Computed values

| crystal | space group | functional | result |
|---|---|---|---|
| Na3(NO3)(SO4)·H2O | P21/m | r2SCAN+rVV10 | closest H–O contact distance 0.97 Å; closest N–O contact distance 1.25 Å; closest S–O contact distance 1.47 Å; closest Na–O contact distance 2.27 Å |
| ScZrGaAl | P2/m | DFT (r2SCAN) | closest Sc–Ga contact distance 2.97 Å; closest Zr–Al contact distance 2.97 Å |
| cubic rubidium hexaiodostannate(IV) | - | r2SCAN+rVV10 | closest Sn–I contact distance 2.86 Å; closest Rb–I contact distance 4.07 Å |
| Ba3AgPuS6 | R-3c | r2SCAN+rVV10 | closest Pu–S contact distance 2.60 Å; closest Ag–S contact distance 2.86 Å; closest Ba–S contact distance 3.15 Å |
| K6BrCl5 | C2/m | r2SCAN+rVV10 | closest K–Cl contact distance 3.07 Å; closest K–Br contact distance 3.21 Å |
| ZnCuTi4C2 | No. 187 | DFT (r2SCAN) | closest Ti–C contact distance 2.09 Å; closest Ti–Cu contact distance 2.72 Å; closest Ti–Zn contact distance 2.85 Å |
| C12H16N2NiO8 | No. 2 | r2SCAN+rVV10 | closest H–O contact distance 0.98 Å; closest H–C contact distance 1.08 Å; closest C–O contact distance 1.26 Å; closest N–C contact distance 1.34 Å; C–C nearest-neighbor distance 1.38 Å; closest N–Ni contact distance 2.06 Å |
| Pd8ScSb2 | No. 71 | DFT (r2SCAN) | closest Pd–Sb contact distance 2.67 Å; closest Sc–Pd contact distance 2.73 Å |
| Bi2CuPd5 | No. 51 | DFT (r2SCAN) | closest Pd–Bi contact distance 2.83 Å; closest Pd–Cu contact distance 2.84 Å; Pd–Pd nearest-neighbor distance 2.86 Å |
| K6Be8O11 | P-1 | DFT (r2SCAN) | closest Be–O contact distance 1.54 Å; closest K–O contact distance 2.53 Å |
| ScLa14Ca | No. 123 | DFT (r2SCAN) | La–La nearest-neighbor distance 3.64 Å; closest La–Sc contact distance 3.71 Å; closest Ca–La contact distance 3.77 Å |
| AlGa5Sc4 | No. 83 | DFT (r2SCAN) | Ga–Ga nearest-neighbor distance 2.48 Å; closest Ga–Al contact distance 2.61 Å; closest Sc–Ga contact distance 2.79 Å |
| AcRb3O3 | No. 74 | r2SCAN+rVV10 | closest Ac–O contact distance 2.34 Å; closest Rb–O contact distance 2.74 Å |
| AlCr3C | No. 221 | DFT (r2SCAN) | closest Cr–C contact distance 1.97 Å; closest Cr–Al contact distance 2.79 Å |
| V2CsOS2 | No. 123 | DFT (r2SCAN) | closest V–O contact distance 1.98 Å; closest V–S contact distance 2.54 Å; closest Cs–S contact distance 3.57 Å |
| TlPH2Se2 | C2/m | r2SCAN+rVV10 | closest P–H contact distance 1.41 Å; closest P–Se contact distance 2.15 Å; closest Tl–H contact distance 2.93 Å |